| Crystal | Space group | System | Theory | Remark | Result |
|---|---|---|---|---|---|
| 4H-SiC | P63mc | Be on Si's site, on the 2b site with 4 C neighbours at a mean 1.89 Å | DD-RSH-CAM | this charge state isn't settled | shortest Be–C bond length, q = 0 1.77 Å; off-center displacement of Be (charge state 0) 0.34 Å; shortest Be–C bond length, q = -1 1.81 Å; off-center displacement of Be (charge state -1) 0.26 Å |
| carbon | Fd-3m | Be_C center | DD-RSH-CAM | - | shortest Be–C bond length, q = -2 1.64 Å; off-center displacement of Be (charge state -2) 0.00 Å |